| crystal | space group | functional | result |
|---|---|---|---|
| TlBi | No. 166 | PBEsol | density ρ 11.51 g/cm^3; mean nearest-neighbour distance 3.453 angstrom; a-axis length 3.453 angstrom; c 17.33 angstrom; minimum nearest-neighbour distance for Bi 3.453 angstrom |
| KNbV2O8 | No. 148 | PBE+U | largest on-site spin moment 0.000 Bohr magnetons |